ZnInGaO4 (space group R3m), Al on In's site, ordered model, neutral; r²SCAN; Al self-force constant along the softest principal axis: 10.9 eV/Å²; Al self-force constant in the principal direction of intermediate stiffness: 14.4 eV/Å²; maximum principal value of the onsite force-constant tensor Φ_ii of the aluminum atom: 14.4 eV/Å²
amorphous SiO2 with 4.1 OH per nm², Mo(C6H6)2 adsorbed on a full inhibitor layer of bis(dimethylamino)dimethylsilane (bound by SiMe2(NMe2)2 + H* → SiC4H12N* + C2H7N; 2.1 per nm²), 1.45 nm² cell; transition-state theory on optB88-vdW//r2SCAN+rVV10 (remark: not checked against measurements; a structure isn't fully relaxed; one patch of a glass that a learned potential made; the slab has a lower form; with estimated vibrations); activation energy for molecular desorption from the Arrhenius equation at 250 °C: 0.89 eV; log10 of the rate constant for non-dissociative desorption in s⁻¹ at 150 °C: 5.8; log10 of the rate constant for non-dissociative desorption in s⁻¹ at 250 °C: 7.9; log10 of the rate constant for non-dissociative desorption in s⁻¹ at 350 °C: 9.2